{"compound": "FeCo3Sb12", "space_group": "R-3", "method": "DFT (r2SCAN)", "elastic tensor component C15 [GPa]": -0.9}
{"compound": "rhombohedral La8As3Te4S", "space_group": "R-3m", "method": "r²SCAN+rVV10", "elastic tensor component C11 [GPa]": 113, "elastic tensor component C12 [GPa]": 33.7, "elastic tensor component C13 [GPa]": 51.8, "elastic tensor component C33 [GPa]": 97.9, "elastic tensor component C44 [GPa]": 55.2, "elastic tensor component C14 [GPa]": -23.8}
{"compound": "monoclinic TlS2IO8", "space_group": "C2/m", "method": "DFT (r2SCAN)", "elastic tensor component C44 [GPa]": 5.8, "elastic tensor component C55 [GPa]": 6.9, "elastic tensor component C66 [GPa]": 4.0, "elastic tensor component C15 [GPa]": 2.1, "elastic tensor component C25 [GPa]": -4.0, "elastic tensor component C35 [GPa]": -1.8}
{"compound": "monoclinic Ag3O2F2", "space_group": "C2/m", "method": "DFT (r2SCAN)", "elastic tensor component C46 [GPa]": -0.6}
{"compound": "NbRu2P12", "space_group": "C2/c", "method": "DFT (r2SCAN)", "elastic tensor component C46 [GPa]": 15.8}
{"compound": "tetragonal Pt4Ni4Fe", "space_group": "I4/mmm", "method": "DFT (r2SCAN)", "elastic tensor component C11 [GPa]": 386, "elastic tensor component C12 [GPa]": 129, "elastic tensor component C13 [GPa]": 184, "elastic tensor component C33 [GPa]": 334, "elastic tensor component C44 [GPa]": 134, "elastic tensor component C66 [GPa]": 67.0}
{"compound": "ScMgCu2Ga2", "space_group": "P-3m1", "method": "DFT (r2SCAN)", "elastic tensor component C11 [GPa]": 195, "elastic tensor component C12 [GPa]": 59.9, "elastic tensor component C13 [GPa]": 37.0, "elastic tensor component C33 [GPa]": 123, "elastic tensor component C44 [GPa]": 36.6, "elastic tensor component C14 [GPa]": -1.9}
{"compound": "rhombohedral InAu4MgSc2", "space_group": "R-3m", "method": "DFT (r2SCAN)", "elastic tensor component C11 [GPa]": 170, "elastic tensor component C12 [GPa]": 90.5, "elastic tensor component C13 [GPa]": 73.7, "elastic tensor component C33 [GPa]": 174, "elastic tensor component C44 [GPa]": 29.4, "elastic tensor component C14 [GPa]": -16.7}
{"compound": "triclinic RuCuF6", "space_group": "P-1", "method": "DFT (r2SCAN)", "elastic tensor component C24 [GPa]": 5.9, "elastic tensor component C25 [GPa]": 0.4, "elastic tensor component C26 [GPa]": 3.2, "elastic tensor component C34 [GPa]": -16.0, "elastic tensor component C35 [GPa]": -7.3, "elastic tensor component C36 [GPa]": 5.0}
{"compound": "orthorhombic GaCr2V", "space_group": "Ama2", "method": "DFT (r2SCAN)", "elastic tensor component C11 [GPa]": 224, "elastic tensor component C12 [GPa]": 49.2, "elastic tensor component C13 [GPa]": 42.0, "elastic tensor component C22 [GPa]": 208, "elastic tensor component C23 [GPa]": 50.1, "elastic tensor component C33 [GPa]": 219}
{"compound": "hexagonal Cs2W3O12Te", "space_group": "P63", "method": "DFT (r2SCAN)", "elastic tensor component C11 [GPa]": 157, "elastic tensor component C12 [GPa]": 63.9, "elastic tensor component C13 [GPa]": 29.6, "elastic tensor component C33 [GPa]": 49.7, "elastic tensor component C44 [GPa]": 19.2}
{"compound": "tetragonal GaCoSr2N", "space_group": "P4/mmm", "method": "DFT (r2SCAN)", "elastic tensor component C11 [GPa]": 105, "elastic tensor component C12 [GPa]": 19.9, "elastic tensor component C13 [GPa]": 24.2, "elastic tensor component C33 [GPa]": 215, "elastic tensor component C44 [GPa]": 30.6, "elastic tensor component C66 [GPa]": 17.1}
{"compound": "tetragonal Sc2Y2O", "space_group": "P4/mmm", "method": "DFT (r2SCAN)", "elastic tensor component C11 [GPa]": 99.5, "elastic tensor component C12 [GPa]": 32.0, "elastic tensor component C13 [GPa]": 60.2, "elastic tensor component C33 [GPa]": 155, "elastic tensor component C44 [GPa]": 62.2, "elastic tensor component C66 [GPa]": 51.4}
{"compound": "triclinic CuGeF6", "space_group": "P-1", "method": "DFT (r2SCAN)", "elastic tensor component C24 [GPa]": -11.1, "elastic tensor component C25 [GPa]": 5.9, "elastic tensor component C26 [GPa]": -3.9, "elastic tensor component C34 [GPa]": 18.9, "elastic tensor component C35 [GPa]": -8.1, "elastic tensor component C36 [GPa]": -3.8}
{"compound": "tetragonal Pd2GdGe2", "space_group": "I4/mmm", "method": "DFT (r2SCAN)", "elastic tensor component C11 [GPa]": 175, "elastic tensor component C12 [GPa]": 69.7, "elastic tensor component C13 [GPa]": 107, "elastic tensor component C33 [GPa]": 188, "elastic tensor component C44 [GPa]": 49.0, "elastic tensor component C66 [GPa]": 29.0}
{"compound": "monoclinic AlGa3Sr3", "space_group": "C2/m", "method": "DFT (r2SCAN)", "elastic tensor component C44 [GPa]": 34.7, "elastic tensor component C55 [GPa]": 22.6, "elastic tensor component C66 [GPa]": 27.1, "elastic tensor component C15 [GPa]": -4.6, "elastic tensor component C25 [GPa]": 3.4, "elastic tensor component C35 [GPa]": -2.2}
{"compound": "orthorhombic Ta2Ba2O7", "space_group": "Cmcm", "method": "DFT (r2SCAN)", "elastic tensor component C11 [GPa]": 324, "elastic tensor component C12 [GPa]": 44.2, "elastic tensor component C13 [GPa]": 120, "elastic tensor component C22 [GPa]": 115, "elastic tensor component C23 [GPa]": 48.5, "elastic tensor component C33 [GPa]": 245}
{"compound": "rhombohedral ReAgF6", "space_group": "R-3", "method": "DFT (r2SCAN)", "elastic tensor component C11 [GPa]": 22.2, "elastic tensor component C12 [GPa]": 9.1, "elastic tensor component C13 [GPa]": 13.2, "elastic tensor component C33 [GPa]": 19.1, "elastic tensor component C44 [GPa]": 10.6, "elastic tensor component C14 [GPa]": -4.9}
{"compound": "tetragonal Nb5Ge2Sb", "space_group": "I4/mcm", "method": "DFT (r2SCAN)", "elastic tensor component C11 [GPa]": 337, "elastic tensor component C12 [GPa]": 107, "elastic tensor component C13 [GPa]": 116, "elastic tensor component C33 [GPa]": 298, "elastic tensor component C44 [GPa]": 91.4, "elastic tensor component C66 [GPa]": 88.4}
{"compound": "monoclinic Y6As5", "space_group": "C2/m", "method": "r²SCAN+rVV10", "elastic tensor component C44 [GPa]": 60.7, "elastic tensor component C55 [GPa]": 61.8, "elastic tensor component C66 [GPa]": 48.5, "elastic tensor component C15 [GPa]": -17.1, "elastic tensor component C25 [GPa]": 16.3, "elastic tensor component C35 [GPa]": 0.0}
{"compound": "monoclinic CsScH2P2O8", "space_group": "P21/c", "method": "DFT (r2SCAN)", "elastic tensor component C44 [GPa]": 33.1, "elastic tensor component C55 [GPa]": 25.2, "elastic tensor component C66 [GPa]": 39.0, "elastic tensor component C15 [GPa]": -4.4, "elastic tensor component C25 [GPa]": -7.5, "elastic tensor component C35 [GPa]": 3.4}
{"compound": "orthorhombic BiAlMg6", "space_group": "Amm2", "method": "DFT (r2SCAN)", "elastic tensor component C44 [GPa]": 18.2, "elastic tensor component C55 [GPa]": 10.5, "elastic tensor component C66 [GPa]": 13.5}
{"compound": "Pb3O4", "space_group": "P42/mbc", "method": "DFT (r2SCAN)", "elastic tensor component C11 [GPa]": 49.2, "elastic tensor component C12 [GPa]": 48.3, "elastic tensor component C13 [GPa]": 30.8, "elastic tensor component C33 [GPa]": 115, "elastic tensor component C44 [GPa]": 16.1, "elastic tensor component C66 [GPa]": 28.7}
{"compound": "C9H15NO2", "space_group": "P1", "method": "r²SCAN+rVV10", "elastic tensor component C24 [GPa]": -0.7, "elastic tensor component C25 [GPa]": -3.1, "elastic tensor component C26 [GPa]": 1.5, "elastic tensor component C34 [GPa]": -0.8, "elastic tensor component C35 [GPa]": 4.2, "elastic tensor component C36 [GPa]": -1.1}
{"compound": "monoclinic Ga2Ba3", "space_group": "C2/c", "method": "DFT (r2SCAN)", "elastic tensor component C11 [GPa]": 36.2, "elastic tensor component C12 [GPa]": 12.1, "elastic tensor component C13 [GPa]": 16.2, "elastic tensor component C22 [GPa]": 35.5, "elastic tensor component C23 [GPa]": 18.2, "elastic tensor component C33 [GPa]": 34.4}
{"compound": "MnCoNiSi", "space_group": "F-43m", "method": "DFT (r2SCAN)", "elastic tensor component C11 [GPa]": 269, "elastic tensor component C12 [GPa]": 156, "elastic tensor component C44 [GPa]": 138}
{"compound": "HfRh4Zn2In", "space_group": "P4/mmm", "method": "DFT (r2SCAN)", "elastic tensor component C11 [GPa]": 304, "elastic tensor component C12 [GPa]": 116, "elastic tensor component C13 [GPa]": 153, "elastic tensor component C33 [GPa]": 267, "elastic tensor component C44 [GPa]": 96.4, "elastic tensor component C66 [GPa]": 69.3}
{"compound": "monoclinic Ru2Y2Si2C", "space_group": "C2/m", "method": "DFT (r2SCAN)", "elastic tensor component C11 [GPa]": 205, "elastic tensor component C12 [GPa]": 105, "elastic tensor component C13 [GPa]": 75.7, "elastic tensor component C22 [GPa]": 244, "elastic tensor component C23 [GPa]": 92.3, "elastic tensor component C33 [GPa]": 253}
{"compound": "cubic V2SiO4", "space_group": "Fd-3m", "method": "r²SCAN+U", "elastic tensor component C11 [GPa]": 384, "elastic tensor component C12 [GPa]": 114, "elastic tensor component C44 [GPa]": 94.6}
{"compound": "monoclinic La2(C4O4)(SO4)2·4H2O", "space_group": "P21/c", "method": "r²SCAN+rVV10", "elastic tensor component C11 [GPa]": 90.4, "elastic tensor component C12 [GPa]": 36.1, "elastic tensor component C13 [GPa]": 34.1, "elastic tensor component C22 [GPa]": 77.1, "elastic tensor component C23 [GPa]": 40.0, "elastic tensor component C33 [GPa]": 94.1}
{"compound": "Ta2SeS2", "space_group": "P21/m", "method": "DFT (r2SCAN)", "elastic tensor component C11 [GPa]": 141, "elastic tensor component C12 [GPa]": 45.0, "elastic tensor component C13 [GPa]": 61.8, "elastic tensor component C22 [GPa]": 163, "elastic tensor component C23 [GPa]": 64.0, "elastic tensor component C33 [GPa]": 159}
{"compound": "Ca3Zr2TaN6", "space_group": "C2/m", "method": "DFT (r2SCAN)", "elastic tensor component C46 [GPa]": 8.1}